First-principles data

compound  space group  case  functional  result  observed
In6Ag2Ga  P-3m1  -  GGA-PBEsol  V/N 23.3 Å³/atom  -
AlWO4  Immm  -  r²SCAN  mass density 7.471 g/cm^3  AlWO4 (C2/m): density = 7.69 g/cm³ (single crystal)
W5S6  P-31c  on the lattice of Cr5S6  r²SCAN  DOS within ~0.4 eV of E_F 0.790 states/eV per atom  -
CdCaBaP2  Cmc2_1  on the lattice of BaCaZnP2  HSE  calculated band gap 1.53 eV  -
In4GaN5  I-4  +2.4% biaxial strain in the (001) plane, other dimensions held  PET-OMat-S+D3(BJ) (machine-learned potential)  E_strained − E_unstrained 14.74 meV atom⁻¹; mean in-plane stress (negative in compression) 6.298 GPa  -
Pt3Pd3Fe2  Fmmm  -  GGA-PBEsol  V/N 14.1 Å³/atom  -
Fe4AlSi3  P4/mmm  -2.4% biaxial strain in the (100) plane, other dimensions held  GGA-PBEsol  reflectance R at λ = 589 nm 52.99 %; n(589 nm) 3.515; extinction coefficient κ (λ = 589 nm) 3.086; n(193 nm) 3.100; extinction coefficient κ (λ = 193 nm) 1.767  -
SnIrFeMo  R3m  -  r²SCAN  V/N 15.5 Å³/atom  -
VMgO3  Cmcm  +0.8% biaxial strain in the (100) plane  CAM-B3LYP  calculated band gap 7.58 eV  -
CuLaGe  P-6m2  on the lattice of UCuGe  GGA-PBEsol  DOS within ~0.2 eV of E_F 0.612 states/eV per atom; mean Fermi velocity ⟨v_F⟩ 3.320 10⁵ m/s  -
TiSi  Cmmm  -  GGA-PBEsol  v_t (polycrystal) 3.570 km s⁻¹; Debye temperature Θ_D from the average sound velocity 492.3 K  -
Al2Ga3N3P2  Cm  -  r²SCAN  calculated minimum vertical band gap 0.630 eV  -
Sn2HgCa4  R-3m  -  PET-OMat-S (machine-learned potential)  bulk elastic modulus 32 GPa  -
YRbCl2Br2  R3m  -  r²SCAN  calculated band gap 4.57 eV  -
Sn2HfS4Se2  Cm  -  MGGAC  electron effective mass 0.81 m_0  -
C12H8Br2AuN4  P-1  -  rVV10  V/N 12.6 Å³/atom  -
KCrOsO6  P312  -  TM  DOS within ~0.2 eV of E_F 0.429 states/eV per atom; DOS spin polarization near E_F 48.94 %; maximum local spin moment 2.190 μ_B  -
Co4PtMn  Cmmm  -  AM05  magnetization M 1.70 μ_B/atom  -
TiGaF6  R-3  -  r²SCAN  V/N 12.4 Å³/atom  -
HfCaN2  P4/nmm  -  MS2  hole effective mass (harmonic mean over directions) 0.613 m_0  -
C6H3Cl2NO2  P2_1/m  at 2 GPa  r2SCAN+D3(BJ)  first-shell O bond distance (max.) 1.226 Å; volume change -10.77 %  -
Hg4MgSeTe4  Imm2  -  optB88-vdW  V/N 33.5 Å³/atom  -
Al5Ni4Co  P3m1  -3.6% biaxial strain in the (0001) plane  GGA-PBEsol  magnetization M 0.13 μ_B/atom  -
AgInTeSe  C2  -  HSE  V/N 31.1 Å³/atom  -